DFT results

[PBE+D3(BJ)] Li2Mg4GaAg (P4/mmm) (remark: doubtful: it includes the strain energy of another functional's geometry): enthalpy of mixing ΔH_mix from the Fm-3m end members LiMg2Ag and LiMg2Ga = -20.33 meV atom⁻¹